Ba3AgPuS6 (space group No. 167) by r²SCAN+rVV10 -> dNN(Pu–S) 2.60 angstrom, dNN(Ag–S) 2.86 angstrom, dNN(Ba–S) 3.15 angstrom